Pt₃Se₄Te₂ (#156), under an applied pressure of 0.5 GPa; HSE06+D3(BJ); average DOS within approximately ±0.2 eV of the Fermi level: 0.236 states/eV per atom
Ba₂ScAsS₅O (#107); r2SCAN (remark: doubtful: the cell and its end members may not have kept one structure); mixing energy relative to Ba₂ScAsO₆ and Ba₂ScAsS₆ in the Fm3̄m structure: 41.94 meV/atom